We ran r²SCAN on a free-standing 0.8 nm thick (100) film of CuAl2 (I4/mcm) (8 atomic layers, both faces Al-terminated and cut 1.09 Å above the next Al layer, with 3.5 O atoms/nm² adsorbed in an ordered layer on the top face) (remark: partly reconstructed from the ideal cut) and found that its z(O) − z(highest film atom) is 0.57 Å and its shortest O(ads)–Al interatomic distance is 1.81 Å.